Calculations on an arsenic atom occupying an oxygen lattice site in ZnInGaO4 [R3m] (ordered model, O site with 1 Ga and 3 Zn neighbors, q = -1, defect density 1e20 cm⁻³, without phonon-carrier scattering) with PBEsol (partly with r²SCAN force constants) + T-matrix and Boltzmann transport (remark: the same calculation in r2SCAN missed its lab check on dopants that give free carriers; the change in the bonds probably reaches beyond the atoms calculated; the real, disordered material conducts heat much less well) yield an average mass-only phonon-defect scattering rate at 0.5 THz of 0.0047 ns⁻¹, an average mass-only phonon-defect scattering rate at 1 THz of 0.082 ns⁻¹, an average mass-only phonon-defect scattering rate at 1.5 THz of 0.50 ns⁻¹, an average mass-only phonon-defect scattering rate at 2 THz of 2.3 ns⁻¹, an average mass-only phonon-defect scattering rate at 3 THz of 17 ns⁻¹ and an average mass-only phonon-defect scattering rate at 4 THz of 21 ns⁻¹. Calculations on P on O's site in alpha-Ga2O3 [R-3c] (charge +5, P relaxed off the site, like an interstitial beside a vacancy, no free-carrier scattering, 1e20 defects/cm³) with r²SCAN + T-matrix and Boltzmann transport (remark: this method missed its lab check on dopants that give free carriers) yield an average mass-only phonon-defect scattering rate at 1.5 THz of 0.010 ns⁻¹, an average mass-only phonon-defect scattering rate at 2 THz of 0.032 ns⁻¹, an average mass-only phonon-defect scattering rate at 3 THz of 0.16 ns⁻¹, an average mass-only phonon-defect scattering rate at 4 THz of 0.42 ns⁻¹, an average mass-only phonon-defect scattering rate at 6 THz of 0.46 ns⁻¹ and an average mass-only phonon-defect scattering rate at 8 THz of 12 ns⁻¹.